{"formula": "ordered W0.5Mo0.5O3", "sg": "P2_1/m, #11", "xc": "r²SCAN+rVV10", "calculated band gap [eV]": 1.42}
{"formula": "Cd2Hg2SeTe3", "sg": "R3m, #160", "case": "biaxially strained by +1.5% in the (0001) plane, cell otherwise fixed", "xc": "PBE+D3", "calculated band gap [eV]": 0.00}
{"formula": "InGaSeTe", "sg": "Ima2, #46", "case": "biaxially strained by -3.6% in the (001) plane, cell otherwise fixed", "xc": "DFT-PBEsol", "calculated band gap [eV]": 0.00}
{"formula": "Ga5AlP6", "sg": "Cm", "xc": "HSE06@PBE", "calculated band gap [eV]": 2.23}